First-principles data

Within HSE06, Bi_P in gallium aluminum phosphide (GaAl₃P₄) (No. 215) (an ordered alloy) is found to have a nearest-neighbour distance dNN of Bi (neighbour: Al), charge +1 of 2.64 Å, a Bi displacement from the ideal lattice site, charge state +1 of 0.10 Å, a nearest-neighbour distance dNN of Bi (neighbour: Al), charge 0 of 2.60 Å and a Bi displacement from the ideal lattice site, charge state 0 of 0.03 Å.